Calculated properties

[r2SCAN+rVV10] tetragonal Cs4InSbCl12 (space group P4/mmm): mass density = 3.65 g/cc, energy relative to the most stable decomposition products = -22 meV/atom, E_coh = 3.14 eV per atom
[DFT (PBE)] Gd4Mg5Ag7 (space group P-43m): G = 12 GPa, Young's modulus = 34 GPa
[r2SCAN+rVV10] rhombohedral PtBrCl (space group R-3m): E_form = -0.42 eV per atom
[r2SCAN+rVV10] KBa(CO3)F (space group P-6m2): theoretical Eg = 4.36 eV
[a test of r2SCAN+U's magnetic order (no splitting calculated)] orthorhombic barium gadolinium nickel oxide (BaGd2NiO5) (space group Immm): HSE06 mean altermagnetic band splitting = 0.000 eV
[DFT (r2SCAN)] Re2Be2C3 (space group P63/mmc): V/N = 8.6 Å^3/atom
[DFT (r2SCAN)] TaMn6Ir6 (space group Cmmm): V/N = 14.3 Å^3/atom
[r2SCAN+D4] ZnPS3 (space group C2/m): net magnetic moment μ = 0.00 Bohr magnetons per atom
[DFT (r2SCAN)] tetragonal hafnium copper silicide (HfCu2Si2) (space group I4/mmm): E_form = -0.40 eV per atom
[DFT (r2SCAN)] NaSCN (space group R3m): E_form = -0.39 eV per atom; vs experimental value: NaSCN (Pnma): formation enthalpy -39.94 kcal/mol, or -0.433 eV/atom (298 K)
[r2SCAN+U+rVV10] Mn2Mo2O7F2 (space group Imm2): band-edge d-orbital character (lesser of donor at the valence edge and acceptor at the conduction edge) = 45 %
[DFT (r2SCAN)] monoclinic AgMg(SO4)2 (space group C2/m): V/N = 12.3 Å^3/atom